First-principles data

r2SCAN meta-GGA gives α-copper(II) molybdate (space group P-1) a bulk over shear modulus of 2.52, a longitudinal sound speed of 4.45 km/s, a transverse sound speed of 2.27 km/s, a mean sound speed of 2.54 km/s, a Debye temperature of 311 K and a minimum lattice thermal conductivity of 0.84 W/(m K).
r2SCAN meta-GGA predicts that BaZn4Ge3 (space group P4/mmm) has a volume of 20 Å³/atom.